Calculated properties

At the MS-B86bl level, PdAlSn [F-43m] shows a cell volume per atom of 19.5 A^3/atom.

According to GGA-PBEsol, Na2LaO6I [R-3] (under biaxial strain of -1% in the (11-20) plane) has a cell volume per atom of 13.7 A^3/atom.

At the PET-OMat-S (machine-learned potential) level, Mo2In3Sb [Fmm2] shows a cell volume per atom of 21.6 A^3/atom.

At the GGA-PBEsol level, InGdPtGe2 [I-4m2] shows a cell volume per atom of 19.8 A^3/atom.